Computed values

Q: What does PBEsol ΔSCF on r2SCAN+rVV10 geometries give for a surface Ir atom (bonded to 9 Ir, and to Cl of the adsorbate; level with the adsorbate-free surface's top heavy atom; one of 3 alike) beside reacted ClF3 (split into Cl (on Ir) and 3 × F (on Ir)) on Ir(111) (clean surface) (surface concentration Γ = 0.98 nm⁻²) (remark: its lab check passed, but had no case like this; other products may be lower)?
A: The Ir 4f7/2 core-level binding energy relative to EF (calibrated against one experimental peak) is 60.45 eV and the ΔBE(Ir 4f7/2) vs. the substrate peak is -0.36 eV.

Task: estimate the r2SCAN+rVV10 result for tetragonal (P42/nmc) ZrO2 with Sc on 3.12% of the cation sites and F on 1.56% of the anion sites (stress-free, one quasi-random Zr31ScO63F cell) (remark: this method missed its lab check).
Answer: mean static k value at fixed strain 50.0, smallest principal component of the clamped static dielectric tensor 18.3, median principal value of the static relative permittivity tensor, constant strain 63.4 and maximum principal static dielectric constant, strain-clamped 68.3